Simulation summary

Compound; Symmetry; System; Theory; Remark; Result
Ti5P3; P63/mcm; -; HSEsol; -; D(E) averaged from about 0.4 eV below to about 0.4 eV above EF 0.620 states/eV per atom
Mg4Cd2Y3Ag3; Imm2; -; r2SCAN; -; "crystallographic density Dx 5.820 g/cm³; mean nearest-neighbor separation 3.013 Å; lattice parameter a 4.966 Å; cell length b 14.91 Å; c-axis lattice parameter 7.033 Å; mean interatomic distance between magnesium and its 8 nearest neighbouring atoms 3.042 Å"
Sc2TiZn3; P4/mmm; (110) surface, 6.9 Å film; GAM; -; work function Φ 3.8 eV
TiNbMoCo; Imm2; (010) surface, 8.5 Å film; HSE06; -; computed band gap 0.0 eV
Cd5ZnTe6; R3; substitutional chlorine impurity at the tellurium site (Cl(Te)) (site 3 of 4), 1 in 12; HSE06; doubtful: it includes the strain energy of another functional's geometry; substitution energy E_sub 0.9 eV
ScRuNiZn; F-43m; -; HSE12s; -; D(E) averaged from about 0.4 eV below to about 0.4 eV above EF 0.405 states/eV per atom
NbMoS2Se2; -; 2D form; HSEsol; doubtful; work function Φ 5.8 eV
Re2SSe3; P-1; 2D form, 1 layer; PET-MAD-S 1.6+D3(BJ) (machine-learned potential); -; energy of cleavage 0.4 J/m2
MgZnSn3O8; Cm; neutral O vacancy (site 3 of 6), 26-atom cell, from the pure elements; r2SCAN; -; E_f 4.1 eV
ZnTaNbN4; Imma; -; r2SCAN; -; average volume per atom 12 Å³/atom
CsCl2 (100); I4/mmm; 9.4 Å film; HSE06; -; electron affinity (EA) 3.0 eV
Zn3In2Ge3N8; Pm; -; DD-r2SCANH+SOC; -; "computed max. energy gap near EF 1.458 eV; computed gap between the highest occupied and lowest unoccupied levels 1.458 eV"
Cd2Zn2S3Te; Pm; substitutional gallium impurity at the zinc site (Ga(Zn)) (next to 3 S and 1 Te), 1 in 8; r2SCAN; -; substitution energy E_sub 1.3 eV
LaAg3Al2; P6/mmm; substitutional indium impurity at the aluminum site (In(Al)), 1 in 12; MACE-MPA-0 (machine-learned potential); -; substitution energy E_sub 0.2 eV
Cs4RhO4 (100); I4/m; 4.3 Å film; r2SCAN+D3(BJ); not the ground state; magnetization M 0.3 Bohr magnetons per atom
vacancy-ordered double perovskite Cs2PtI6; -; neutral iodine-site vacancy (V(I)), 36-atom cell; r2SCAN; -; "average outward displacement of the defect's nearest neighbors 0.084 Å; maximum displacement of a host atom from its unrelaxed position 0.196 Å"
Pb2O3; -; (001) thin film, about 9 Å thick; HSE06; -; IP 5.6 eV
Sc3MoN4 (010); P2/c; 12.4 Å film; r2SCAN+SOC; doubtful: it includes the strain energy of another functional's geometry; surface energy per unit area 2.6 J/m2
antiferrodistortive SrTiO3; -; substitutional lithium impurity at the titanium site (Li(Ti)), 1 in 8; PBEsol; doubtful: the moment doesn't fit the electron count, so bands are partly filled on this k-mesh; "total magnetic moment per cell 1.435 Bohr magnetons; maximum spin magnetic moment on a single atom 0.203 Bohr magnetons"
Hf3Co2Si3; Cmcm; -; PBEsol; -; average volume per atom 15 Å³/atom
AuCuSi (110); F-43m; 8.1 Å film; HSE06; doubtful; work function Φ 4.6 eV
Pb2TiNbO6; P4/mmm; substitutional tin impurity at the lead site (Sn(Pb)), 1 in 8; r2SCAN; -; substitution energy E_sub 0.6 eV
Pt6AgIn; P4/mmm; substitutional lithium impurity at the silver site (Li(Ag)), 1 in 4; PBEsol; -; D(E) averaged from about 0.4 eV below to about 0.4 eV above EF 0.800 states/eV per atom
InGaAl6N8; P3m1; -; PET-OMat-S (machine-learned potential); -; bulk modulus 177 GPa